DFT results

| Formula | Symmetry | Functional | Compression modulus [GPa] |
|---|---|---|---|
| Sc5Hf3N8 | R-3m | DFT (r2SCAN) | 237 |
| TbRhO3 | Pnma | r²SCAN+U | 209 |
| BP4S3Br3 | P21/m | r²SCAN+D4 | 11 |
| Ba3FeO5 | Pnma | r²SCAN+U | 66 |